the (22-41)[1-100] symmetric tilt grain boundary in AlB2-type TiB2 | r2SCAN + Landauer transport (remark: this method missed its lab check on pure metals' clean boundaries) | resistance-area product 2.97 fΩ m² | mean electron reflectivity 50.8 % | area-normalised Landauer conductance, G/A 0.1709 ×10¹⁵ S/m²
CSL Σ=3 asymmetric tilt boundary in fcc Rh, with (11-1) of one grain facing (-1-15) of the other and a common [1-10] tilt axis | PBEsol + Landauer transport (remark: the same calculation in r2SCAN missed its lab check) | resistance-area product 0.355 fΩ m² | mean electron reflectivity seen from the (11-1) grain 42.8 % | mean electron reflectivity seen from the (-1-15) grain 46.6 % | area-normalised Landauer conductance, G/A 1.260 ×10¹⁵ S/m²
the Σ41 (540)[001] symmetric tilt grain boundary in CsCl-type RuAl | LDA + Landauer transport (remark: the same calculation in r2SCAN missed its lab check on pure metals' clean boundaries; a lower structure may exist; may depend on the cell's size; its magnetic state is unsure) | resistance-area product 0.541 fΩ m² | mean electron reflectivity 42.5 % | area-normalised Landauer conductance, G/A 0.7847 ×10¹⁵ S/m²
[1-210] symmetric tilt grain boundary with boundary plane (10-12) in hcp Ru | PBEsol + Landauer transport (remark: the same calculation in r2SCAN missed its lab check) | resistance-area product 0.543 fΩ m² | mean electron reflectivity 48.5 % | area-normalised Landauer conductance, G/A 0.8933 ×10¹⁵ S/m²
C54 TiSi2(001) / CsCl-type IrAl(110) junction, order: bottom to top, matched surface cells: 5:8, maximum strain: 1.2%, rotation of close-packed rows from the preceding crystal's: 23°, axis convention: a < b < c | r2SCAN + Landauer transport (remark: this method missed its lab check on sharp joins of pure metals; an idealized interface) | resistance-area product 6.18 fΩ m² | mean electron reflection coefficient for incidence from the bottom TiSi₂ layer 78.2 % | R̄ for electrons incident from the upper IrAl 63.1 % | area-normalised Landauer conductance, G/A 0.1143 ×10¹⁵ S/m²
asymmetric 45.0° grain boundary (4 -4 1)/(-1 -14 10) (Σ99) in L12 Al3Sc | r2SCAN + Landauer transport (remark: this method missed its lab check on pure metals' clean boundaries; a form of nearly equal energy has another resistance) | resistance-area product 2.05 fΩ m² | mean electron reflectivity seen from the (4 -4 1) grain 53.6 % | mean electron reflectivity seen from the (-1 -14 10) grain 53.9 % | area-normalised Landauer conductance, G/A 0.2628 ×10¹⁵ S/m²
Σ87 (11 -7 2)[11-2] symmetric tilt grain boundary in bcc Mo | r2SCAN + Landauer transport (remark: this method missed its lab check; may not be converged) | resistance-area product 0.840 fΩ m² | mean electron reflectivity 50.1 % | area-normalised Landauer conductance, G/A 0.5960 ×10¹⁵ S/m²
the bcc W(110) / Ti-terminated C49 TiSi2(010) junction, listed from the bottom up, matched at 9:5 surface cells, strained by up to 1.8%, close-packed rows parallel | PBEsol+SOC + Landauer transport (remark: the same calculation in r2SCAN missed its lab check on sharp joins of pure metals; an idealized interface; may not be converged; a lower structure may exist) | resistance-area product 10.5 fΩ m² | average reflection probability R for electrons incident from the lower W side 90.2 % | R̄ for electrons incident from the upper TiSi₂ 67.3 % | area-normalised Landauer conductance, G/A 0.07486 ×10¹⁵ S/m²
Σ11 (332)[1-10] symmetric tilt grain boundary in rock-salt TaC | PBEsol+SOC + Landauer transport (remark: the same calculation in r2SCAN missed its lab check on pure metals' clean boundaries; a lower structure may exist) | resistance-area product 1.85 fΩ m² | mean electron reflectivity 67.6 % | area-normalised Landauer conductance, G/A 0.3646 ×10¹⁵ S/m²
the fcc Cu(111) / 7.5 B atoms per nm² / fcc Cu(111) junction, listed from the bottom up, close-packed rows parallel, the two leads aligned | LAK + Landauer transport (remark: the same calculation in r2SCAN missed its lab check on sharp joins of pure metals; an idealized interface) | resistance-area product 0.369 fΩ m² | mean electron reflectivity 29.2 % | area-normalised Landauer conductance, G/A 0.7914 ×10¹⁵ S/m²
Σ67 (776)[1-10] symmetric tilt grain boundary in bcc W | LAK + Landauer transport (remark: the same calculation in r2SCAN missed its lab check) | resistance-area product 1.73 fΩ m² | mean electron reflectivity 56.1 % | area-normalised Landauer conductance, G/A 0.3236 ×10¹⁵ S/m²
(-1 1 11)//(-7 7 5) asymmetric tilt boundary between CsCl-type NiAl grains misoriented by 55.9° about [110] | PBEsol + Landauer transport (remark: the same calculation in r2SCAN missed its lab check on pure metals' clean boundaries; a form of nearly equal energy has another resistance) | resistance-area product 0.735 fΩ m² | mean electron reflectivity seen from the (-1 1 11) grain 40.8 % | mean electron reflectivity seen from the (-7 7 5) grain 45.4 % | area-normalised Landauer conductance, G/A 0.5871 ×10¹⁵ S/m²
Σ9 (110) twist grain boundary in bcc Ta | r2SCAN + Landauer transport (remark: this method missed its lab check; may include another fault beside the boundary) | resistance-area product 1.03 fΩ m² | mean electron reflectivity 63.7 % | area-normalised Landauer conductance, G/A 0.6209 ×10¹⁵ S/m²
CSL Σ=3 asymmetric tilt boundary in fcc Al, with (11 11 -1) of one grain facing (115) of the other and a common [1-10] tilt axis | PBEsol + Landauer transport (remark: the same calculation in r2SCAN missed its lab check) | resistance-area product 0.224 fΩ m² | mean electron reflectivity seen from the (11 11 -1) grain 23.0 % | mean electron reflectivity seen from the (115) grain 27.0 % | area-normalised Landauer conductance, G/A 1.115 ×10¹⁵ S/m²
bcc-Mo(110)/fcc-Ir(111) heterostructure, mean of 3 small samples, listed from the bottom up, matched at 14:15 surface cells, strained by up to 1.1%, each crystal's close-packed rows turned from the last one's by 11°, with about 50% of the atoms exchanged at random between the two interfacial planes | r2SCAN + Landauer transport (remark: this method missed its lab check on sharp joins of pure metals; the mixing is imposed, and needn't be stable) | resistance-area product 1.08 fΩ m²
Σ21 (541)[-111] symmetric tilt grain boundary in bcc Nb | PBEsol + Landauer transport (remark: the same calculation in r2SCAN missed its lab check) | resistance-area product 0.503 fΩ m² | mean electron reflectivity 48.7 % | area-normalised Landauer conductance, G/A 0.9692 ×10¹⁵ S/m²
Σ3 (111)[1-10] symmetric tilt grain boundary in CsCl-type IrAl | PBEsol + Landauer transport (remark: the same calculation in r2SCAN missed its lab check on pure metals' clean boundaries; may not be converged) | resistance-area product 8.81 fΩ m² | mean electron reflectivity 74.2 % | area-normalised Landauer conductance, G/A 0.08429 ×10¹⁵ S/m²
bcc W(110) / Si-terminated fluorite CoSi2(111) junction, listed bottom to top, common cell with 12:7 surface unit cells, peak strain 1.4%, successive crystals' close-packed directions rotated 24° | LAK + Landauer transport (remark: the same calculation in r2SCAN missed its lab check on sharp joins of pure metals; an idealized interface) | resistance-area product 2.52 fΩ m² | average reflection probability R for electrons incident from the lower W side 62.6 % | R̄ for electrons incident from the upper CoSi₂ 68.1 % | area-normalised Landauer conductance, G/A 0.2593 ×10¹⁵ S/m²
L12 Al3Sc(111) / CsCl-type IrAl(110) junction, listed bottom to top, common cell with 5:12 surface unit cells, peak strain 1.8%, successive crystals' close-packed directions rotated 19° | PBEsol + Landauer transport (remark: the same calculation in r2SCAN missed its lab check on sharp joins of pure metals; an idealized interface; a layer is distorted or partly rebuilt) | resistance-area product 4.75 fΩ m² | mean electron reflection coefficient for incidence from the bottom Al₃Sc layer 74.4 % | R̄ for electrons incident from the upper IrAl 58.5 % | area-normalised Landauer conductance, G/A 0.1400 ×10¹⁵ S/m²
Si-terminated fluorite CoSi2(111) / about 5 Å of melt-quenched TaN / Si-terminated fluorite CoSi2(111) junction, mean of 3 small samples, listed from the bottom up, close-packed rows parallel, the two leads aligned | r2SCAN + Landauer transport (remark: this method missed its lab check on sharp joins of pure metals; a learned potential made the glass; the film has reacted with the leads) | resistance-area product 3.81 fΩ m²
the Al-terminated θ-CuAl2(110) / about 5 Å of melt-quenched TaN / Al-terminated θ-CuAl2(110) junction, the lowest in energy of 3 small samples, listed from the bottom up, close-packed rows parallel | LAK + Landauer transport (remark: the same calculation in r2SCAN missed its lab check on sharp joins of pure metals; a learned potential made the glass; the film has reacted with the leads) | resistance-area product 3.37 fΩ m² | mean electron reflectivity 74.7 % | area-normalised Landauer conductance, G/A 0.2217 ×10¹⁵ S/m²
the hcp Ru(0001) / 7 atomic planes of N-terminated rock-salt TaN(111) / hcp Ru(0001) junction, listed from the bottom up, matched at 4:3:4 surface cells, strained by up to 0.3%, each crystal's close-packed rows turned from the last one's by 30° then 30° | r2SCAN + Landauer transport (remark: this method missed its lab check on sharp joins of pure metals; an idealized interface) | resistance-area product 3.48 fΩ m² | mean electron reflectivity 85.3 % | area-normalised Landauer conductance, G/A 0.2449 ×10¹⁵ S/m²
all-(111) fcc Al/rock-salt TiN/fcc Al junction with 7 atomic planes of Ti-terminated TiN, listed from the bottom up, strained by up to 3.7%, close-packed rows parallel, the two leads twinned | LAK + Landauer transport (remark: the same calculation in r2SCAN missed its lab check on sharp joins of pure metals; an idealized interface) | resistance-area product 7.28 fΩ m² | mean electron reflectivity 90.5 % | area-normalised Landauer conductance, G/A 0.1244 ×10¹⁵ S/m²
the Σ25 (534)[11-2] symmetric tilt grain boundary in rock-salt TiN | PBEsol + Landauer transport (remark: the same calculation in r2SCAN missed its lab check on pure metals' clean boundaries) | resistance-area product 1.05 fΩ m² | mean electron reflectivity 57.9 % | area-normalised Landauer conductance, G/A 0.5497 ×10¹⁵ S/m²
the Σ17 (223)[1-10] symmetric tilt grain boundary in rock-salt HfN | r2SCAN + Landauer transport (remark: this method missed its lab check on pure metals' clean boundaries; a lower structure may exist; may not be converged) | resistance-area product 3.35 fΩ m² | mean electron reflectivity 79.8 % | area-normalised Landauer conductance, G/A 0.2382 ×10¹⁵ S/m²
Σ29 (520)[001] symmetric tilt grain boundary in fluorite CoSi2 | r2SCAN + Landauer transport (remark: this method missed its lab check on pure metals' clean boundaries) | resistance-area product 2.18 fΩ m² | mean electron reflectivity 63.4 % | area-normalised Landauer conductance, G/A 0.2909 ×10¹⁵ S/m²
the asymmetric 42° grain boundary (5 -1 2)/(2 -1 -1) in MnP-type RhSi | LAK + Landauer transport (remark: the same calculation in r2SCAN missed its lab check on pure metals' clean boundaries; a lower structure may exist; sensitive to the cell, as the crystal has few channels) | resistance-area product 8.27 fΩ m² | mean electron reflectivity seen from the (5 -1 2) grain 58.8 % | mean electron reflectivity seen from the (2 -1 -1) grain 68.8 % | area-normalised Landauer conductance, G/A 0.07715 ×10¹⁵ S/m²
Al-terminated θ-CuAl2(110) / CsCl-type IrAl(110) junction, listed bottom to top, common cell with 5:8 surface unit cells, peak strain 0.1%, successive crystals' close-packed directions rotated 22° | LAK + Landauer transport (remark: the same calculation in r2SCAN missed its lab check on sharp joins of pure metals; an idealized interface; may not be converged; a lower structure may exist) | resistance-area product 6.58 fΩ m² | mean electron reflection coefficient for incidence from the bottom CuAl₂ layer 87.3 % | R̄ for electrons incident from the upper IrAl 60.0 % | area-normalised Landauer conductance, G/A 0.1119 ×10¹⁵ S/m²
the (30-31) twin boundary in WC-type MoP | LAK + Landauer transport (remark: the same calculation in r2SCAN missed its lab check on pure metals' clean boundaries) | resistance-area product 3.26 fΩ m² | mean electron reflectivity 66.3 % | area-normalised Landauer conductance, G/A 0.2031 ×10¹⁵ S/m²
C54 TiSi₂(001)/TiSi₂(001) interface with 11.9 F atoms/nm², bottom → top, 0° between close-packed rows, axes a < b < c | PBEsol + Landauer transport (remark: the same calculation in r2SCAN missed its lab check on sharp joins of pure metals; an idealized interface; a lower structure may exist) | resistance-area product 13.6 fΩ m² | mean electron reflectivity 88.0 % | area-normalised Landauer conductance, G/A 0.06452 ×10¹⁵ S/m²
C54 TiSi2(001) / about 5 Å of melt-quenched TaN / C54 TiSi2(001) junction, the lowest in energy of 3 small samples, listed from the bottom up, close-packed rows parallel, with a the shortest axis and c the longest | LAK + Landauer transport (remark: the same calculation in r2SCAN missed its lab check on sharp joins of pure metals; a learned potential made the glass; the film is partly ordered; the film has reacted with the leads) | resistance-area product 4.31 fΩ m² | mean electron reflectivity 70.0 % | area-normalised Landauer conductance, G/A 0.1624 ×10¹⁵ S/m²
the Mo-terminated A15 Mo3Si(001) / 2.8 O atoms per nm² / Mo2Si-terminated A15 Mo3Si(001) junction, listed from the bottom up, close-packed rows parallel | LAK + Landauer transport (remark: the same calculation in r2SCAN missed its lab check on sharp joins of pure metals; an idealized interface) | resistance-area product 0.646 fΩ m² | mean electron reflectivity 34.6 % | area-normalised Landauer conductance, G/A 0.5354 ×10¹⁵ S/m²